Simulation summary

amorphous SiO2 with 4.1 OH per 100 Å² of surface, reaction O-H* + CoCp2 → O-Co(C5H5)* + CpH (CoCp2 = bis(cyclopentadienyl)cobalt), 1.45 nm² supercell, gas pressure 10 Pa
functional: transition-state theory on rev-vdW-DF2//r2SCAN+rVV10
remark: this method missed its lab check on sticking probabilities; a spin crossing wasn't calculated; one patch of a glass that a learned potential made; other bonds change too; the slab has a lower form
Arrhenius activation energy at 250 °C, relative to the adsorbed state: 0.65 eV
log10 of the forward rate constant from the adsorbed state (s⁻¹) at 250 °C: 5.8
log10 of the reverse rate constant in s⁻¹ at 250 °C: 9.7
log10 of the reactive sticking coefficient at 250 °C: -9.1

amorphous Si3N4 film surface with NH2 and NH site densities of 4.3 and 4.3 nm⁻², respectively, reaction N-H* + HfCp(NMe2)3 → N-Hf(C5H5)(NMe2)2* + HNMe2 (HfCp(NMe2)3 = (cyclopentadienyl)tris(dimethylamido)hafnium) at a full inhibitor layer of 2,2,6,6-tetramethyl-3,5-heptanedione (enol) (bound by Hthd + NH2* → C11H19O2* + NH3; 1.7 per nm²), 1.16 nm² supercell, gas pressure 10 Pa
functional: transition-state theory on optB88-vdW//r2SCAN+rVV10
remark: not checked against measurements; from a constrained structure, not a true saddle; its edge-sharing tetrahedra may be unusually reactive; one patch of a glass that a learned potential made; the slab has a lower form; with estimated vibrations
Arrhenius activation energy at 250 °C, relative to the adsorbed state: 7.44 eV
log10 of the forward rate constant from the adsorbed state (s⁻¹) at 250 °C: -60.7
log10 of the reactive sticking coefficient at 250 °C: -71.1